DFT results

* CoNiSi4 (P4/mmm), (001) plane strained biaxially by -4.5%, remaining dimensions unchanged: WC density of states within about 0.2 eV of the Fermi energy 0.169 states/eV per atom
* PbGe3 (P3m1): revPBE+D3(BJ) density of states within about 0.2 eV of the Fermi energy 0.159 states/eV per atom